Relaxed structures from a DFT study of an adlayer of atomic F on Al/Cu-terminated θ-CuAl2(101)

They can include metastable forms and reference structures, such as a clean host or a free molecule. Learned potentials proposed many of the starting structures, and made any amorphous part.

A slab (Al48Cu24F21), relaxed in rev-vdW-DF2 with the first 30 atoms held:
93
Lattice="12.0884 0 0 -3.0221 11.6434 0 0 0 22.5" pbc="T T F"
Al 3.979 2.763 6
Al 10.023 2.763 6
Al 0.957 6.644 6
Al 7.001 6.644 6
Al -2.065 10.525 6
Al 3.979 10.525 6
Cu 0 1.254 6.348
Cu 6.044 1.254 6.348
Cu 3.022 5.135 6.348
Cu 9.066 5.135 6.348
Cu 0 9.016 6.348
Cu 6.044 9.016 6.348
Al 0.957 3.626 6.696
Al 7.001 3.626 6.696
Al 3.979 7.507 6.696
Al 10.023 7.507 6.696
Al 0.957 11.388 6.696
Al 7.001 11.388 6.696
Al 2.065 1.235 7.896
Al 8.11 1.235 7.896
Al -0.957 5.116 7.896
Al 5.088 5.116 7.896
Al 2.065 8.997 7.896
Al 8.11 8.997 7.896
Cu 3.022 3.607 8.244
Cu 9.066 3.607 8.244
Cu 0 7.488 8.244
Cu 6.044 7.488 8.244
Cu 3.022 11.369 8.244
Cu 9.066 11.369 8.244
Al 10.991 1.969 8.522
Al -0.975 9.856 8.511
Al 5.056 9.86 8.505
Al 8.039 5.866 8.55
Al 1.959 5.99 8.579
Al 5.055 2.167 8.655
Al 0.929 3.458 9.429
Al 10.06 7.426 9.627
Al 0.943 11.429 9.578
Al 3.921 7.482 9.701
Al 7.09 3.491 9.753
Al 6.988 11.308 9.757
Cu 9.07 1.981 10.22
Cu 6.035 5.707 10.242
Cu 7.695 7.708 10.164
Cu 9.218 9.772 10.18
Cu 2.922 9.863 10.16
Al 0.917 0.474 10.433
Al 7.077 0.524 10.441
Cu 2.967 2.155 10.401
Al 3.621 4.681 10.434
Cu -0.097 6.044 10.426
Al 10.598 3.946 10.453
Al 0.888 8.495 10.479
Cu 5.224 10.019 11.046
Cu 2.949 0.151 11.75
Cu 5.413 3.62 11.689
Cu 1.362 4.217 11.657
Al 2.111 6.493 11.738
Al 5.707 7.581 11.709
F -0.072 9.208 11.838
Al 7.476 9.584 11.817
F -0.05 1.052 11.922
F 6.044 0.813 11.969
Cu 3.47 8.475 12.096
Al 7.296 5.174 12.363
Al -1.494 6.293 12.447
Al -1.832 9.574 12.43
Al 9.048 2.322 12.528
F 8.756 6.237 12.528
Al 0.065 2.62 12.829
Al 2.934 2.632 12.904
F 8.49 3.916 13.053
F -1.631 7.946 13.201
F 8.527 9.675 13.269
F -1.207 10.908 13.32
Al 5.938 1.515 13.617
F 7.798 1.584 13.637
F 10.531 2.229 13.617
F 4.106 1.335 13.664
F -1.059 5.337 13.763
F 1.415 2.019 13.9
Al 2.587 9.73 13.941
Al 5.1 4.341 13.993
F 6.689 5.252 14.111
Al 4.552 7.69 14.17
F 3.421 3.692 14.321
F 3.04 11.5 14.369
F 1.013 9.722 14.486
F 4.377 5.93 14.657
F 6.054 8.105 14.796
F 5.817 2.834 14.894
F 3.48 8.726 15.232

A slab (Al48Cu24F24), relaxed in rev-vdW-DF2 with the first 30 atoms held:
96
Lattice="12.0884 0 0 -3.0221 11.6434 0 0 0 22.5" pbc="T T F"
Al 3.979 2.763 6
Al 10.023 2.763 6
Al 0.957 6.644 6
Al 7.001 6.644 6
Al -2.065 10.525 6
Al 3.979 10.525 6
Cu 0 1.254 6.348
Cu 6.044 1.254 6.348
Cu 3.022 5.135 6.348
Cu 9.066 5.135 6.348
Cu 0 9.016 6.348
Cu 6.044 9.016 6.348
Al 0.957 3.626 6.696
Al 7.001 3.626 6.696
Al 3.979 7.507 6.696
Al 10.023 7.507 6.696
Al 0.957 11.388 6.696
Al 7.001 11.388 6.696
Al 2.065 1.235 7.896
Al 8.11 1.235 7.896
Al -0.957 5.116 7.896
Al 5.088 5.116 7.896
Al 2.065 8.997 7.896
Al 8.11 8.997 7.896
Cu 3.022 3.607 8.244
Cu 9.066 3.607 8.244
Cu 0 7.488 8.244
Cu 6.044 7.488 8.244
Cu 3.022 11.369 8.244
Cu 9.066 11.369 8.244
Al 1.706 5.719 8.359
Al 4.947 1.864 8.453
Al 11.104 2.132 8.531
Al 7.918 5.927 8.485
Al -0.957 9.868 8.512
Al 5.139 9.978 8.502
Al 9.897 7.455 9.555
Al 6.949 11.507 9.619
Al 1.013 3.418 9.709
Al 7.215 3.384 9.788
Cu 4.912 3.699 9.935
Cu 1.943 7.497 9.938
Al 4.316 7.794 9.904
Al 1.054 11.203 9.866
Cu 8.865 9.778 10.011
Cu 3.233 9.907 10.219
Cu 2.979 1.949 10.264
Al 9.518 4.867 10.31
Cu 7.239 0.801 10.389
Al 3.369 5.408 10.359
Cu 9.402 2.159 10.471
Cu -0.021 5.9 10.492
Cu 5.957 5.902 10.58
Al -1.568 11.547 10.585
Al 7.304 8.021 10.782
Al -0.064 8.538 10.942
Cu -0.767 3.621 11.259
Al 5.175 1.73 11.428
F 0.074 0.701 11.471
F 2.663 4.965 11.916
Cu 9.682 8.561 11.86
F 6.275 9.248 11.876
Cu 3.198 0.474 12.302
F 1.06 9.038 12.301
Al 4.464 9.578 12.34
Al 7.763 5.043 12.39
Al 10.75 1.405 12.465
Al -1.594 6.4 12.5
Al 1.589 2.332 12.746
Al 7.744 1.442 12.793
Al 1.168 5.556 12.835
Al 5.13 6.273 12.908
F 5.046 2.763 12.971
F 7.606 3.367 13.001
F 4.987 11.185 12.988
F 7.568 11.293 12.996
Al -1.259 10.263 13.194
F 4.716 7.974 13.254
F 9.197 5.5 13.432
Al 8.185 9.659 13.412
F 1.965 6.861 13.52
F 3.055 9.768 13.546
Al 1.401 10.389 13.54
F 9.332 1.661 13.626
F 0.015 1.809 13.626
F 1.388 3.927 13.643
F 6.741 5.897 13.635
F -0.406 5.876 13.756
F 4.226 5.334 13.932
F 6.605 1.326 14.201
Al 4.742 1.448 14.241
F -0.025 9.643 14.409
F -2.569 10.512 14.409
F 7.12 9.012 14.515
F 1.776 11.407 14.997
F 4.088 2.325 15.481

A slab (Al48Cu24F24), relaxed in rev-vdW-DF2 with the first 30 atoms held:
96
Lattice="12.0884 0 0 -3.0221 11.6434 0 0 0 22.5" pbc="T T F"
Al 3.979 2.763 6
Al 10.023 2.763 6
Al 0.957 6.644 6
Al 7.001 6.644 6
Al -2.065 10.525 6
Al 3.979 10.525 6
Cu 0 1.254 6.348
Cu 6.044 1.254 6.348
Cu 3.022 5.135 6.348
Cu 9.066 5.135 6.348
Cu 0 9.016 6.348
Cu 6.044 9.016 6.348
Al 0.957 3.626 6.696
Al 7.001 3.626 6.696
Al 3.979 7.507 6.696
Al 10.023 7.507 6.696
Al 0.957 11.388 6.696
Al 7.001 11.388 6.696
Al 2.065 1.235 7.896
Al 8.11 1.235 7.896
Al -0.957 5.116 7.896
Al 5.088 5.116 7.896
Al 2.065 8.997 7.896
Al 8.11 8.997 7.896
Cu 3.022 3.607 8.244
Cu 9.066 3.607 8.244
Cu 0 7.488 8.244
Cu 6.044 7.488 8.244
Cu 3.022 11.369 8.244
Cu 9.066 11.369 8.244
Al -1.096 9.815 8.421
Al 5.05 2.102 8.517
Al 2.081 5.989 8.538
Al 4.952 9.712 8.537
Al 11.001 2.038 8.554
Al 8.044 5.967 8.591
Al 0.898 3.76 9.503
Al 1.033 11.422 9.537
Al 9.996 7.498 9.596
Al 7.015 11.232 9.58
Al 7.056 3.673 9.681
Al 4.132 7.256 9.905
Cu 2.827 2.017 10.131
Cu 8.867 1.943 10.194
Cu 2.92 9.715 10.237
Cu 9.016 9.804 10.19
Cu -0.12 5.921 10.307
Cu 4.743 11.42 10.347
Al 4.311 4.034 10.41
Al 10.117 4.131 10.438
Cu 6.179 5.902 10.42
Cu 1.779 7.506 10.403
Cu -1.207 11.435 10.377
Al 7.204 8.212 10.527
Al 0.199 9.188 10.684
Al 0.454 1.68 10.95
Al 6.346 1.525 11.137
Cu 8.623 6.221 11.212
F 6.045 8.862 11.892
F 4.825 1.025 11.965
F 11.199 1.203 12.023
Al 4.454 9.748 12.144
F -0.803 9.146 12.176
Al 9.683 0.189 12.372
Cu 4.787 5.199 12.386
Cu 10.642 5.305 12.425
F 0.879 2.726 12.517
Al -2.497 10.054 12.539
Al 3.134 0.33 12.576
Al 0.526 6.827 12.609
F 6.749 2.261 12.826
Al 6.778 6.445 13.011
F 7.907 10.734 13.145
F 5.345 10.89 13.272
F 3.742 8.714 13.407
F 0.984 10.791 13.395
F -1.554 11.37 13.362
F 9.327 1.619 13.475
Al 9.655 3.423 13.515
Al 0.249 4.047 13.534
F 2.09 6.771 13.453
F 3.096 1.871 13.574
Al 3.545 3.641 13.612
Al 6.392 3.814 13.648
F 9.453 8.75 13.783
Al 3.935 6.928 13.907
F -0.302 7.582 14.005
Al 9.955 6.983 14.126
F 5.766 7.473 14.095
F 8.101 6.655 14.202
F 8.089 3.65 14.437
F 1.897 4.025 14.372
F 11.187 3.085 14.59
F 5.025 3.189 14.715
F 3.667 6.662 15.536
F 10.136 6.594 15.744

A slab (Al48Cu24F30), relaxed in rev-vdW-DF2 with the first 30 atoms held:
102
Lattice="12.0884 0 0 -3.0221 11.6434 0 0 0 22.5" pbc="T T F"
Al 3.979 2.763 6
Al 10.023 2.763 6
Al 0.957 6.644 6
Al 7.001 6.644 6
Al -2.065 10.525 6
Al 3.979 10.525 6
Cu 0 1.254 6.348
Cu 6.044 1.254 6.348
Cu 3.022 5.135 6.348
Cu 9.066 5.135 6.348
Cu 0 9.016 6.348
Cu 6.044 9.016 6.348
Al 0.957 3.626 6.696
Al 7.001 3.626 6.696
Al 3.979 7.507 6.696
Al 10.023 7.507 6.696
Al 0.957 11.388 6.696
Al 7.001 11.388 6.696
Al 2.065 1.235 7.896
Al 8.11 1.235 7.896
Al -0.957 5.116 7.896
Al 5.088 5.116 7.896
Al 2.065 8.997 7.896
Al 8.11 8.997 7.896
Cu 3.022 3.607 8.244
Cu 9.066 3.607 8.244
Cu 0 7.488 8.244
Cu 6.044 7.488 8.244
Cu 3.022 11.369 8.244
Cu 9.066 11.369 8.244
Al 10.957 1.984 8.431
Al -0.952 9.77 8.427
Al 2.038 5.982 8.474
Al 8.063 6.037 8.511
Al 5.031 9.794 8.512
Al 4.998 2.014 8.603
Al 6.95 3.637 9.569
Al 10.075 7.543 9.614
Al 4.024 7.394 9.675
Al 7.047 11.295 9.735
Al 1.194 11.325 9.933
Cu 2.938 1.924 10.098
Cu -1.245 11.309 10.129
Cu -0.149 5.93 10.182
Cu 3.067 9.635 10.213
Cu 9.042 2.068 10.254
Cu -0.86 3.547 10.334
Al 1.612 4.057 10.314
Cu 6.184 5.929 10.283
Cu 8.973 9.707 10.288
Cu 4.619 11.533 10.254
Al 0.518 1.599 10.514
Al 0.818 8.48 10.475
Al 6.773 8.486 10.456
Al 9.294 4.803 10.56
Cu 4.911 3.158 11.016
Cu 2.117 6.46 10.966
Cu 8.469 6.939 11.239
Al 6.809 1.735 11.478
Al 4.132 5.364 11.581
F 1.245 11.418 11.841
F 5.736 8.868 11.879
F -0.097 9.08 11.918
F -0.018 1.053 12.125
Al 10.475 0.017 12.376
Al -1.805 10.104 12.389
Al 4.422 10.176 12.411
Al 10.44 3.342 12.816
F 2.212 2.344 13.148
Al 10.225 6.896 13.061
F 10.007 1.55 13.178
F 7.375 1.986 13.211
F -1.334 5.165 13.197
Al 1.43 6.555 13.183
F 5.908 10.974 13.154
Al 4.146 2.737 13.345
F 4.553 6.034 13.313
Al 7.49 6.554 13.315
F 8.604 10.657 13.301
F -0.678 11.03 13.45
F 3.103 11.084 13.401
F -2.026 8.674 13.456
Al 1.217 11.039 13.553
F -0.151 7.166 13.73
F -0.192 3.045 13.836
F 4.272 8.958 13.815
F 7.018 4.955 13.947
F 9.076 3.626 13.982
F 4.191 1.062 14.14
F 1.222 5.041 14.14
F 6.312 7.479 14.247
F 5.582 3.081 14.433
F 8.965 6.642 14.395
F 2.591 7.202 14.358
Al 1.489 3.307 14.469
Al 7.367 3.255 14.481
Al 4.432 7.358 14.511
F 1.254 9.672 14.496
F 3.286 3.775 14.576
F 1.286 2.681 15.98
F 7.653 2.888 16.06
F 4.538 7.054 16.126

A slab (Al48Cu24F30), relaxed in rev-vdW-DF2 with the first 30 atoms held:
102
Lattice="12.0884 0 0 -3.0221 11.6434 0 0 0 22.5" pbc="T T F"
Al 3.979 2.763 6
Al 10.023 2.763 6
Al 0.957 6.644 6
Al 7.001 6.644 6
Al -2.065 10.525 6
Al 3.979 10.525 6
Cu 0 1.254 6.348
Cu 6.044 1.254 6.348
Cu 3.022 5.135 6.348
Cu 9.066 5.135 6.348
Cu 0 9.016 6.348
Cu 6.044 9.016 6.348
Al 0.957 3.626 6.696
Al 7.001 3.626 6.696
Al 3.979 7.507 6.696
Al 10.023 7.507 6.696
Al 0.957 11.388 6.696
Al 7.001 11.388 6.696
Al 2.065 1.235 7.896
Al 8.11 1.235 7.896
Al -0.957 5.116 7.896
Al 5.088 5.116 7.896
Al 2.065 8.997 7.896
Al 8.11 8.997 7.896
Cu 3.022 3.607 8.244
Cu 9.066 3.607 8.244
Cu 0 7.488 8.244
Cu 6.044 7.488 8.244
Cu 3.022 11.369 8.244
Cu 9.066 11.369 8.244
Al 11.044 2.023 8.474
Al 5.04 2.109 8.489
Al 2.009 5.908 8.464
Al -1.025 9.829 8.496
Al 5.006 9.818 8.515
Al 8.045 6.013 8.587
Al 0.976 3.538 9.555
Al 7.008 11.337 9.613
Al 6.953 3.687 9.666
Al 3.994 7.41 9.762
Al -1.884 7.528 9.772
Al 4.453 0.068 10.112
Cu 2.879 1.946 10.152
Cu 8.886 2.109 10.166
Cu -0.108 5.714 10.181
Cu 3.026 9.685 10.234
Cu 1.614 7.473 10.268
Cu 8.983 9.768 10.29
Al 3.776 4.583 10.432
Al 6.654 8.724 10.448
Al 7.359 0.196 10.543
Cu 5.899 6.052 10.5
Cu -0.983 11.167 10.573
Cu 11.069 3.035 10.748
Al 9.563 4.874 10.717
Cu 5.093 2.738 10.984
Cu 8.233 6.987 11.007
Al 0.595 1.324 11.227
Al 0.652 9.411 11.156
F 5.847 0.784 11.468
F 2.491 4.643 11.75
Cu 10.16 0.825 11.8
F 5.847 9.15 11.987
Al 1.083 5.829 12.318
F 9.966 5.114 12.612
Al 4.231 9.981 12.562
Al 10.094 7.002 12.723
F 7.404 4.394 12.765
Al 4.255 6.628 12.76
Al -1.825 10.491 12.751
F 1.141 1.817 13.007
F 0.911 9.537 12.993
Al 7.422 6.258 13.247
F -0.283 6.78 13.244
Al 4.335 2.997 13.26
F 2.456 6.532 13.267
F 3.912 8.369 13.282
F -1.819 8.771 13.253
F 4.438 4.951 13.475
F 7.833 1.934 13.604
F 0.784 4.548 13.615
F 2.902 10.784 13.562
F 4.286 1.104 13.708
F 5.843 6.926 13.686
F 5.295 10.692 13.824
Al 7.128 10.877 13.801
Al 9.75 1.906 13.917
F -0.624 11.118 13.939
F 8.998 11.065 13.857
F 8.926 6.809 14.123
Al 1.2 10.998 14.091
F 2.849 3.157 14.209
F 11.282 2.741 14.298
Al 7.374 3.527 14.306
F 7.35 9.274 14.287
Al 1.014 2.956 14.355
F 5.706 3.037 14.559
F 7.207 5.177 14.922
F 8.993 3.288 15.009
F 9.915 0.554 15.112
F 1.321 10.648 15.703
F 1.102 2.66 15.982

A slab (Al48Cu24F30), relaxed in rev-vdW-DF2 with the first 30 atoms held:
102
Lattice="12.0884 0 0 -3.0221 11.6434 0 0 0 22.5" pbc="T T F"
Al 3.979 2.763 6
Al 10.023 2.763 6
Al 0.957 6.644 6
Al 7.001 6.644 6
Al -2.065 10.525 6
Al 3.979 10.525 6
Cu 0 1.254 6.348
Cu 6.044 1.254 6.348
Cu 3.022 5.135 6.348
Cu 9.066 5.135 6.348
Cu 0 9.016 6.348
Cu 6.044 9.016 6.348
Al 0.957 3.626 6.696
Al 7.001 3.626 6.696
Al 3.979 7.507 6.696
Al 10.023 7.507 6.696
Al 0.957 11.388 6.696
Al 7.001 11.388 6.696
Al 2.065 1.235 7.896
Al 8.11 1.235 7.896
Al -0.957 5.116 7.896
Al 5.088 5.116 7.896
Al 2.065 8.997 7.896
Al 8.11 8.997 7.896
Cu 3.022 3.607 8.244
Cu 9.066 3.607 8.244
Cu 0 7.488 8.244
Cu 6.044 7.488 8.244
Cu 3.022 11.369 8.244
Cu 9.066 11.369 8.244
Al 10.95 1.99 8.413
Al 2.005 5.922 8.441
Al -1.172 9.744 8.361
Al 5.061 2.108 8.529
Al 8.015 5.973 8.514
Al 5.002 9.773 8.523
Al 1.022 3.669 9.583
Al 7.001 3.601 9.676
Al 4.05 7.394 9.655
Al 9.964 7.582 9.672
Al 6.99 11.312 9.787
Al 1.259 11.542 9.793
Cu 2.882 1.986 10.108
Cu 5.936 5.85 10.181
Cu 2.929 9.669 10.248
Cu -1.055 11.281 10.189
Cu 4.566 11.535 10.203
Cu 8.966 1.987 10.324
Cu -0.123 5.87 10.298
Cu 1.796 7.406 10.316
Cu 10.945 3.376 10.475
Al 3.893 4.398 10.536
Al 0.319 9.162 10.492
Al 0.309 1.233 10.572
Al 9.511 5.17 10.621
Al 7.001 8.244 10.555
Cu 8.884 10.227 10.861
Al 6.601 1.588 11.569
F 5.678 8.767 11.738
Cu 5.879 3.975 11.91
F 2.689 4.89 11.885
Cu 8.992 8.09 11.947
F 4.979 0.892 12.223
F -0.142 9.249 12.234
F 0.194 1.611 12.31
F 8.798 5.433 12.3
Al 7.039 6.048 12.313
Al 4.372 10.014 12.293
Al 1.706 6.404 12.486
Al 10.691 2.541 12.799
Al -1.462 10.444 12.786
F 5.739 10.932 12.982
Al 7.609 10.844 13.069
F 2.333 2.622 13.317
F -0.096 11.555 13.276
F 7.228 1.586 13.353
Al 4.13 3.234 13.376
F 3.316 6.71 13.445
F 2.998 10.743 13.397
F -1.794 7.146 13.482
F 10.314 0.95 13.575
F 9.219 3.255 13.669
Al 7.411 3.366 13.715
F 1.122 5.215 13.778
F 6.118 6.725 13.838
F 0.922 7.61 13.796
F -2.76 11.201 13.764
Al 4.606 0.074 13.899
F 4.464 8.934 13.866
F -0.268 3.23 14.047
F 7.514 9.419 13.995
F 4.545 1.797 14.438
Al 4.598 7.33 14.447
F -1.132 9.476 14.405
Al 1.463 3.642 14.51
F 3.353 4.253 14.618
Al -0.652 7.812 14.552
F 7.04 3.641 15.312
F 1.375 10.924 15.344
F 4.394 7.09 16.048
F 1.382 3.218 16.095
F -0.61 7.201 16.074

A slab (Al48Cu24F31), relaxed in rev-vdW-DF2 with the first 30 atoms held:
103
Lattice="12.0884 0 0 -3.0221 11.6434 0 0 0 22.5" pbc="T T F"
Al 3.979 2.763 6
Al 10.023 2.763 6
Al 0.957 6.644 6
Al 7.001 6.644 6
Al -2.065 10.525 6
Al 3.979 10.525 6
Cu 0 1.254 6.348
Cu 6.044 1.254 6.348
Cu 3.022 5.135 6.348
Cu 9.066 5.135 6.348
Cu 0 9.016 6.348
Cu 6.044 9.016 6.348
Al 0.957 3.626 6.696
Al 7.001 3.626 6.696
Al 3.979 7.507 6.696
Al 10.023 7.507 6.696
Al 0.957 11.388 6.696
Al 7.001 11.388 6.696
Al 2.065 1.235 7.896
Al 8.11 1.235 7.896
Al -0.957 5.116 7.896
Al 5.088 5.116 7.896
Al 2.065 8.997 7.896
Al 8.11 8.997 7.896
Cu 3.022 3.607 8.244
Cu 9.066 3.607 8.244
Cu 0 7.488 8.244
Cu 6.044 7.488 8.244
Cu 3.022 11.369 8.244
Cu 9.066 11.369 8.244
Al 5.113 2.048 8.547
Al 11.057 2.056 8.535
Al 2.034 5.934 8.515
Al -1.012 9.892 8.527
Al 5.076 9.858 8.536
Al 7.955 5.868 8.55
Al 10.037 7.408 9.5
Al 0.931 3.537 9.62
Al 4.085 7.394 9.73
Al 7.018 11.418 9.73
Al 7.042 3.486 9.846
Al 1.083 11.292 9.786
Cu 2.994 2.001 10.005
Cu 1.732 7.683 10.23
Cu 3.111 9.711 10.166
Cu 7.531 0.077 10.273
Cu 5.989 5.857 10.338
Cu 0.053 5.951 10.25
Cu 8.993 9.903 10.338
Cu 9.085 2.015 10.422
Al 4.232 4.172 10.396
Al 10.133 4.209 10.38
Al 1.173 0.399 10.473
Al 7.541 7.804 10.495
Al -0.117 9.061 11.031
Cu 5.352 2.07 11.198
F 6.243 8.813 11.241
F 0.098 1.256 11.635
F 2.968 4.707 11.583
F 9.32 5.205 11.651
Cu -0.1 4.159 11.83
Cu 9.761 8.161 11.845
Cu 3.377 0.663 11.892
Al 4.761 9.609 12.01
Al 1.658 5.92 12.307
Al 10.702 1.979 12.52
Al 5.758 0.069 12.643
Al 7.963 6.072 12.564
Al 4.923 6.459 12.631
Al 7.594 2.507 12.744
Al 7.939 10.322 12.805
F 7.513 4.329 12.888
F 0.237 9.706 12.854
F 6.022 10.501 12.867
F 3.11 6.598 13.081
F 4.816 8.189 13.097
F 3.336 10.108 13.105
F 7.304 0.784 13.308
Al 4.802 3.112 13.315
F 10.712 0.388 13.364
F 2.052 1.291 13.476
F 9.218 2.488 13.54
F 4.786 4.871 13.53
F 6.516 6.544 13.527
F 0.578 6.868 13.451
F 1.624 4.367 13.583
Al -1.309 6.682 13.578
F -0.156 2.576 13.747
F -1.001 4.997 13.689
F -2.415 10.623 13.7
F 7.816 8.981 13.838
Al -1.206 9.39 13.869
F 9.012 6.274 14.013
F 6.29 2.774 14.205
F 4.866 0.101 14.313
Al 1.609 2.731 14.344
F 3.516 2.923 14.477
F -1.2 7.933 14.938
F -0.366 10.338 15.19
Al 1.249 10.849 15.734
F 2.135 9.463 15.854
F 1.311 2.697 15.966
F 4.101 0.296 16.95
